We ran HSE06 hybrid DFT on RbK2Ag3Sb2 (space group R-3m, #166) (remark: doubtful: it includes the strain energy of another functional's geometry) and found that its energy of mixing from K3Ag3Sb2 and Rb3Ag3Sb2 in the R-3m structure is -11.49 meV/atom.